Computed values

Pt₃NiCuAl₇ (Amm2, orthorhombic), neutral vacant Al site (site 4 of 5), 24-atom simulation cell, with respect to the elemental phases by HSE06 (remark: doubtful: it includes the strain energy of another functional's geometry) → formation energy 2.6 eV
HfZrGe₂As₂ (P4mm, tetragonal), neutral Hf-on-Zr antisite, 24-atom simulation cell, with respect to the elemental phases by r²SCAN → formation energy 0.3 eV
Nb₂MoAl₉ (C2/m, monoclinic), neutral Mo-on-Al antisite (site 3 of 5), 36-atom simulation cell, with respect to the elemental phases by AM05 (remark: doubtful: it includes the strain energy of another functional's geometry) → formation energy 1.8 eV
TiMo₃S₈ (Pmm2, orthorhombic), neutral vacant S site (site 1 of 4), 24-atom simulation cell, with respect to the elemental phases by r2SCAN+D3(BJ) → formation energy 2.6 eV
BeZnSn₂As₄ (I4̄2m, tetragonal), neutral vacant Zn site, 32-atom simulation cell, with respect to the elemental phases by AM05 (remark: doubtful: it includes the strain energy of another functional's geometry) → formation energy 2.4 eV
YNi₃Si₂ (P6₃/mmc, hexagonal), neutral vacant Si site, 36-atom simulation cell, with respect to the elemental phases by r2SCAN-L (remark: doubtful: it includes the strain energy of another functional's geometry) → formation energy 2.5 eV
CaLaNi4In2 (Pmm2), neutral La vacancy, 32-atom cell, from the pure elements by r2SCAN+rVV10 → formation energy 3.3 eV
ordered Ge₀.₂Si₀.₈C (C2, monoclinic), neutral C-on-Si antisite (3-fold site), 40-atom simulation cell, with respect to the elemental phases by r²SCAN → formation energy 2.6 eV
Ti₅Ru₆Al (Immm, orthorhombic), neutral C interstitial, 24-atom simulation cell, with respect to the elemental phases by optB88-vdW (remark: doubtful: it includes the strain energy of another functional's geometry) → formation energy 2.1 eV
Ta5WAl2C4 (P-3m1), neutral Ta vacancy (site 3 of 3), 48-atom cell, from the pure elements by MACE-MPA-0 (machine-learned potential) → formation energy 4.3 eV
ordered TaW₂.₅Mo₀.₅ (Pbam, orthorhombic), neutral vacant W site (site 2 of 3), 32-atom simulation cell, with respect to the elemental phases by PBEsol → formation energy 4.8 eV
NiSiP₂ (P4̄m2, tetragonal), neutral P-on-Ni antisite, 32-atom simulation cell, with respect to the elemental phases by SOGGA (remark: doubtful: it includes the strain energy of another functional's geometry) → formation energy 0.7 eV
Li₂Cd₂PSb (R3m, rhombohedral), neutral Li-on-Cd antisite (next to 6 Li, 3 P and 1 Sb), 24-atom simulation cell, with respect to the elemental phases by PET-OMat-S (machine-learned potential) → formation energy -0.7 eV
Ti3MoSi4 (Pmmm), neutral Mo vacancy, 32-atom cell, from the pure elements by HSE06 (remark: doubtful: it includes the strain energy of another functional's geometry) → formation energy 1.4 eV
Pd₄PtNiGe₃ (P1, triclinic), neutral Pt-on-Ge antisite (site 3 of 3), 27-atom simulation cell, with respect to the elemental phases by optB88-vdW (remark: doubtful: it includes the strain energy of another functional's geometry) → formation energy 2.4 eV
SrNb7O9 (P4/mmm), neutral O vacancy (site 2 of 4), 34-atom cell, from the pure elements by r²SCAN → formation energy 6.4 eV